Computed values

formula; symmetry; case; method; remark; formation energy [eV/atom]
Pd2InGa; P4/mmm; -; PET-MAD-S 1.6 (machine-learned potential); -; -0.57
MoMgF6; C2/m, No. 12; isolated sheet, 1L nanosheet; DFT-LDA; doubtful: it includes the strain energy of another functional's geometry; -2.91